Simulation summary

monoclinic Ba₂LiMgAu₄Zn₄ in C2/m | HSE06 | mean atomic volume 23 Å3/atom